{"compound": "CaNb4Pd2", "space_group": "P-1", "method": "r2SCAN meta-GGA", "ΔEf [eV/atom]": -0.3}